## YbCo2 (space group I41/amd)
PBEsol+SOC results
remark: 4f moments left out
magnetization M: 0.80 Bohr magnetons per atom

## PtLa$_{2}$Te (space group R-3m, rhombohedral)
HISS results
computed band-gap energy: 0.00 eV